formula; symmetry; case; theory; remark; result; measured
Cs2LiAgBr2Cl2; Pmm2; -; DFT-HSE06; -; "onset energy of strong light absorption (abs. coeff. 10/μm) 5.595 eV; reflectance at 589 nm 6.825 %; real part of the complex refractive index at 589 nm 1.707; imaginary part of the refractive index at 589 nm 0.000; real part of the complex refractive index at 193 nm 2.019; imaginary part of the refractive index at 193 nm 0.179"; -
Cd4HgS3Te2; Cm; As substituting for Te (next to 2 Cd and 2 Hg), 1 in 6; WC; doubtful: it includes the strain energy of another functional's geometry; energy of substitution 0.96 eV; -
wurtzite-derived zinc silicon nitride; -; Pt_{Zn} defect, 1 of 8 replaced; DFT-r2SCAN; doubtful; calculated largest spacing between adjacent energy levels near the Fermi level 1.036 eV; -
KNa₂YBr₅Cl; P1; -; DFT-HSE06; doubtful; average electron effective mass 0.38 m₀; -
GaGe₂Bi; I4̄2d; As_{Ge} defect, 1 of 16 replaced; DFT-PBEsol; -; energy of substitution 0.00 eV; -
In4Sb3Se; I-42m; -; rMS-RPBEl; -; DOS within ~0.4 eV of EF 0.291 states/eV per atom; -
MoCo₅; R3̄c; neutral Co_{Mo} defect, 36 atoms/cell; DFT-r2SCAN; -; "average displacement of first-nearest-neighbor atoms away from the defect site -0.052 Å; maximum host-atom displacement Δr_max 0.055 Å"; -
(101̄0) ScRuIn surface; P6̄2m; slab thickness = 10.9 Å; MS1; -; DOS within ~0.2 eV of EF 0.676 states/eV per atom; -
Cs4SSe; R-3m; Cl substituting for S, 1 in 4; DFT-r2SCAN; doubtful: the moment doesn't fit the electron count, so bands are partly filled on this k-mesh; "M_tot per cell 0.750 Bohr magnetons; largest atomic spin magnetic moment 0.012 Bohr magnetons"; -
theta-CuGa₂; -; Zn_{Cu} defect, 1 of 8 replaced; DFT-r2SCAN; -; "lattice parameter a 2.827 Å; c 5.787 Å; average nearest-neighbor distance at the 12-coordinate dopant site 2.697 Å; atomic volume change ΔΩ/Ω0 1.418 %"; -
Ti2CO; I41/amd; (110) surface, 4.5 Å film; PBEsol+DMFT; -; "largest long-lived d-shell local moment in the paramagnetic state 0.136 Bohr magnetons; highest instantaneous on-site magnetic moment of the d electrons 1.545 Bohr magnetons; m*/m_band 1.205"; -
Ta2NbWC2; P3m1; -; PET-OMat-S (machine-learned potential); -; "Hill-averaged shear modulus GH 115.4 GPa; Hill-averaged Young's modulus 298.9 GPa; stiffness matrix element C11 428.1 GPa; stiffness matrix element C12 132.1 GPa; stiffness matrix element C13 158.4 GPa; stiffness matrix element C33 435.8 GPa"; -
(110) ZrPdNiSn surface; F4̄3m; slab thickness = 6.8 Å; DFT-PBEsol; -; surface energy σ 1.54 J/m2; -
(112̄0) AlB2-type molybdenum diboride surface; -; slab thickness = 7.5 Å; DFT-PBEsol; -; WF 5.32 eV; -
Sr₅CaSn₁₀; Amm2; -; DFT-r2SCAN; -; "mass density 5.555 g/cm3; average nearest-neighbor distance ⟨dNN⟩ 3.145 Å; lattice parameter a 10.84 Å; unit-cell edge length b 10.67 Å; c 8.608 Å; average distance from Sr to its 9 nearest neighbors 3.522 Å"; -
Hf₂MnRh; P4/mmm; -; DFT-r2SCAN; -; bulk modulus K 189 GPa; -
Y₂ScIrGa₃SnGe; Pm; -; N12; -; formation enthalpy -0.83 eV per atom; -
(010) K₂CdSbH surface; P2₁/m; slab thickness = 9.6 Å; DFT-HSE06; -; calculated Eg 1.92 eV; -
Pb₇SnS₄Se₄; P2/m; neutral Vac_{Se} defect, 32-atom supercell, elemental reference states; DFT (LDA); doubtful: it includes the strain energy of another functional's geometry; ΔEf 2.41 eV; -
NaGaSe2; I-42d; -; SOGGA; -; ω_max(Γ) of the simulation cell 258.9 1/cm; -
(112̄0) SrPtZn surface; P6₃/mmc; slab thickness = 4.3 Å; PET-OMat-S (machine-learned potential); -; surface energy σ 0.70 J/m2; -
NiAs-type PtSn; P63/mmc; -; r²SCAN+rVV10; -; DOS within ~0.4 eV of EF 0.332 states/eV per atom; -
MgP2; P43212; Be substituting for Mg, 1 in 16; DFT-r2SCAN; -; "lattice parameter a 5.275 Å; c 19.48 Å; average nearest-neighbor distance at the 4-coordinate dopant site 2.307 Å; atomic volume change ΔΩ/Ω0 -2.083 %"; -
Cs₂In₂As₂S; -; (110)-cut slab, around 12 Å in thickness, indices relative to the ordered structure's axes, outermost Cs exchanged for Tl; DFT-r2SCAN; -; electron affinity (EA) 3.36 eV; -
ScRh₃Si₇; R3̄c; Zn_{Si} defect (9-fold site), 1 of 28 replaced; DFT-HSE06; -; energy of substitution 0.37 eV; -
ceria (ceric oxide); -; Ge_{O} defect, 6.25% Ge-doped; PBE0-1/3; doubtful; calculated largest spacing between adjacent energy levels near the Fermi level 2.431 eV; undoped CeO2 (Fm-3m): band gap 3.2 eV (bulk)
CrIr3; Pm-3m; (111) surface, 6.5 Å film; MACE-MPA-0 (machine-learned potential); -; surface energy σ 2.46 J/m2; -
Pd₂Cu₇Sn₃; Imm2; -; DFT-PBEsol; -; mean atomic volume 14.2 Å³ per atom; -
Pt₅S₄Se₆; P3m1; -; r²SCAN+rVV10; -; calculated E_LUMO − E_HOMO 0.119 eV; -
(110) VW₂Cr₃ surface; P4/mmm; slab thickness = 8.4 Å; DFT-HSE06; -; WF 4.94 eV; -
(110) NbPd₃Zn₂ surface; P4/mmm; slab thickness = 6.0 Å; optPBE-vdW; -; DOS within ~0.2 eV of EF 0.562 states/eV per atom; -
FrLiZnPo₂; I4̄m2; Sb_{Po} defect, 1 of 10 replaced; DFT-HSE06; -; energy of substitution 1.57 eV; -